| formula | space group | method | result |
|---|---|---|---|
| ZrP2Se | Pm | r²SCAN+rVV10 | interband contribution to ε_2 at 3 eV 12; interband contribution to ε_2 at 5 eV 12 |
| Sr2ZnIn8 | P4/mmm | DFT (r2SCAN) | Zn-site V_zz -0.74 ×10²¹ V/m²; η of the EFG at Zn 0.00; magnitude of the Zn quadrupole coupling constant 2.17 MHz; Zn NQR frequency ν_NQR (highest line) 0.652 MHz |
| Ir6CrV3 | P21/m | DFT (r2SCAN) | average partial charge on vanadium by Bader partitioning 1.26 e; average partial charge on chromium by Bader partitioning 0.93 e; average partial charge on iridium by Bader partitioning -0.78 e |
| Sr2Y2Sn2O | I4/mmm | DFT (r2SCAN) | V/N 28.2 Å3/atom |
| ZnLa2Ge3 | Fmmm | DFT (r2SCAN) | interband contribution to ε_2 at 3 eV 14; interband contribution to ε_2 at 5 eV 7.8 |
| Ga2CuNiY | I-4m2 | DFT (r2SCAN) | Cu–Ga nearest-neighbor distance 2.38 Å; Ni–Ga nearest-neighbor distance 2.38 Å; Y–Ga nearest-neighbor distance 3.16 Å |
| La2Ir2Pt2P3 | I-4m2 | DFT (r2SCAN) | D(E_F) with spin-orbit interaction 0.42 per eV per atom; cohesion energy calculated with SO coupling 5.78 eV/atom |
| NaK4H5 | R-3m | DFT (r2SCAN) | heat of formation -0.27 eV/atom |
| Al3Pd2Ru | P4/mmm | DFT (r2SCAN) | magnitude of the Pd quadrupole coupling constant 48.7 MHz; Pd NQR frequency ν_NQR (highest line) 14.6 MHz |
| In2AuTe | Pmn21 | r²SCAN+rVV10 | width of the hyperbolic frequency range 0.00 eV; average imaginary part of the interband relative permittivity (800–2500 nm) 36 |
| CsSeO3F | P21/c | DFT (r2SCAN) | energy above the convex hull 0.0 meV per atom; cohesive energy E_c 3.55 eV/atom; density ρ 3.85 g/cm^3 |
| CrY2Rb3Se6 | C2/m | r²SCAN+rVV10 | V/N 28.3 Å3/atom |
| Ir4CrV3 | Cmmm | DFT (r2SCAN) | λ_dip (reflectance) 660 nm; reflectivity at the dip wavelength 59 % |
| NiGeAs | Pmn21 | DFT (r2SCAN) | Ni–As nearest-neighbor distance 2.36 Å; Ni–Ge nearest-neighbor distance 2.39 Å |
| AgLuFr2Br6 | Fm-3m | r²SCAN+rVV10 | density of states effective mass for electrons 0.28 m_0; electron effective density of states (Nc) at 300 K 3.7e+18 cm⁻³; gap to the next-higher conduction band 0.88 eV; hole effective mass m_h* 0.87 m_0; valence band DOS mass 7.0 m_0; N_v at 300 K 4.7e+20 cm⁻³ |
| Ni(NH3)2C2O4 | C2/c | hybrid DFT (HSE06) | calculated band-gap energy 4.31 eV |